When an O atom (neighbours Zn at 1.94 Å (which has 4 O), Zn at 1.96 Å (5 O), In at 2.30 Å (5 O); 2.32 Å from the defect) at interstitial H (charge 0; as H on metal; nearest metals Zn at 1.8 Å, Zn at 1.9 Å, Ga at 2.5 Å, Zn at 2.8 Å and Ga at 3.2 Å) in amorphous InGaZnO4 generated with a cooling rate of 3 K/ps is calculated with r2SCAN (remark: a learned potential made the glass; the structure isn't a minimum in HSE06; this form is never the stable one in HSE06), the net s spin on the atom (in its PAW sphere) is 0.006 electrons and the net p spin on the atom (in its PAW sphere) is 0.167 electrons.